{"compound": "orthorhombic Cu3 La1 Ni2", "space_group": "Cmmm, orthorhombic", "method": "PBEsol", "average nearest-neighbor distance around Cu (CN = 6) [Å]": 2.465}